First-principles data

compound	symmetry	functional	result
Cd3Bi2S2Cl8	C2/m	SevenNet-l3i5+D3(BJ) (machine-learned potential)	formation energy per atom -0.99 eV/atom
V3Cr3Ge2	Pmm2	DFT-LDA	density of states within about 0.2 eV of the Fermi energy 0.484 states/eV per atom